First-principles data

According to one-shot HSE06 on r²SCAN+rVV10 orbitals and geometries, a free-standing (111) film of 8 cation layers cut from polar orthorhombic (Pca21) HfO2 (polar axis c, with 4 H2O taken up on each face per 45 Å² cell) (remark: not checked against measurements; some molecules are loosely bound and turn easily; sensitive to the arrangement of H) has an ionisation energy minus that of the adsorbate-free film (taken from the bulk valence band edge, mean of both sides) of -1.53 eV.